We ran r2SCAN+rVV10 on a short-circuited capacitor of (001)-oriented monoclinic Hf0.5Zr0.5O2 (space group P21/c) with (110)-oriented iridium electrodes (8 cation planes thick, ordered alloy, clamped to the polar phase's lattice, twofold axis a along the polar phase's long axis, fcc Ir strained to fit the film, abrupt single-domain model, at the wider of its two interfaces) (remark: not checked against measurements) and found that its Zr(film)–Ir(electrode) contacts per unit interface area is 7.6 per nm², its minimum Zr(film)–Ir(electrode) interatomic distance d_min is 3.04 Å and its interatomic distance averaged over Zr(film)···Ir(electrode) contacts is 3.25 Å.